Simulation summary

| formula | symmetry | case | method | remark | result |
|---|---|---|---|---|---|
| ScRuGa | P-62m, #189 | - | PET-OMat-S (machine-learned potential) | - | enthalpy of formation -0.6 eV per atom |
| bismuth orthoniobate | Cmc2<sub>1</sub>, #36 | - | r2SCAN | - | lowest optical phonon frequency at Γ (imaginary shown as negative) -114.2 cm⁻¹; ε<sub>∞</sub> (isotropic average) 5.901; long-wavelength refractive index n<sub>∞</sub> averaged over polarisation directions 2.429 |
| lanthanum oxytelluride | I4/mmm, #139 | +2.25% uniaxial strain along [110] | r2SCAN | without LO-TO splitting | highest-frequency Γ mode without LO–TO splitting 422 cm⁻¹ |
| VPb<sub>2</sub>I<sub>6</sub> | C2/m, #12 | - | rVV10 | without LO-TO splitting | highest-frequency Γ mode without LO–TO splitting 179 cm⁻¹ |